Calculated properties

Formula & Space group & Case & Method & Net spin on all the N atoms [electrons] & Net spin on all the Si atoms [electrons] & Net spin on all the Ti atoms [electrons] \\
\hline
β-Si3N4 & P63/m & Si on N's site next to Ti on Si's site, charge +3, spin 1, on the N site with 3 Si at a mean 1.74 Å, about Cs symmetry & DD-PBE0 on HSE06 geometries & 0.14 & 0.14 & 1.73 \\